| formula | symmetry | system | functional | remark | formation enthalpy [eV] |
|---|---|---|---|---|---|
| ε-FeSi | P213 | neutral Si-on-Fe antisite, 32-atom cell, Si-rich | r2SCAN+rVV10 | doubtful: it includes the strain energy of another functional's geometry | 1.07 |
| monoclinic ordered Ba0.5Sr0.5AlAs | Pm | neutral Sr vacancy (V_Sr), 24-atom supercell, elemental reference states | PBEsol | doubtful | 2.58 |
| tetragonal ordered Hf0.5Zr0.5O2 | I4_1/a | neutral O vacancy (V_O), 24-atom supercell, elemental reference states | SevenNet-0 (machine-learned potential) | - | 6.36 |
| rhombohedral gallium(II) sulfide | R-3m | neutral S vacancy (V_S), in-plane strain: +2.4% biaxial, plane: (0001), cell size: 52 atoms, μ_S at the S-rich limit | PET-OMat-S+D3(BJ) (machine-learned potential) | - | 3.28 |
| ordered GeS0.5Se0.5 | - | neutral Se on the Ge site (Se_Ge) (next to 1 S and 2 Se) in a sheet, 32-atom supercell, elemental reference states | revPBE | doubtful: it includes the strain energy of another functional's geometry | 1.67 |
| tetragonal ordered KTa0.5Nb0.5O3 | P4mm | neutral O vacancy (V_O) (next to 2 Ta), 30-atom supercell, elemental reference states | PBE | - | 5.86 |
| orthorhombic gadolinium scandium silicide (GdScSi2) | Amm2 | neutral Si vacancy (V_Si) (site 1 of 2), 28-atom supercell, elemental reference states | r2SCAN | doubtful: it includes the strain energy of another functional's geometry | 2.22 |
| Sn3Ge2SiN8 | Pm | neutral Sn vacancy (site 1 of 3), 28-atom cell, from the pure elements | r2SCAN+rVV10 | doubtful: it includes the strain energy of another functional's geometry | 8.06 |
| Mg2PCl | P3m1 | neutral Mg vacancy (4-fold site), 36-atom cell, from the pure elements | PBE+D3 | doubtful: it includes the strain energy of another functional's geometry | 3.43 |
| monoclinic aluminium selenide | Cc | neutral Se vacancy (V_Se) (site 3 of 3), Se-rich case, periodic cell with 30 atoms | LDA | - | 2.38 |
| trigonal Zr2ScCN2 | P3m1 | neutral C vacancy (V_C), 24-atom supercell, elemental reference states | PBEsol | - | 1.23 |
| hexagonal HfSiC2 | P6_3mc | neutral Si on the C site (Si_C) (next to 1 Hf and 3 Si), 32-atom supercell, elemental reference states | LAK | doubtful: it includes the strain energy of another functional's geometry | 1.41 |
| monoclinic hafnium tungsten oxide (HfWO5) | Pm | neutral H in an interstitial position (H_i), biaxially strained by -1% in the (001) plane (ordered-cell indices), supercell of 28 atoms, chemical potentials of the pure elements | PBEsol | - | -1.50 |
| orthorhombic Ti-Ru-Ir-Al compound TiRuIrAl | Cmm2 | neutral Ir on the Ru site (Ir_Ru), (110) biaxial strain ε = +3.6%, 32-atom cell, relative to the pure elements | PBE | doubtful: it includes the strain energy of another functional's geometry | -0.09 |
| Co2NiSi6 | P-3m1 | neutral Si-on-Co antisite, 36-atom cell, from the pure elements | SevenNet-l3i5 (machine-learned potential) | - | 2.79 |
| zircon-type lutetium orthovanadate | I4_1/amd | neutral Lu vacancy (Vac_Lu), 36-atom supercell, elemental reference states | r2SCAN | - | 16.65 |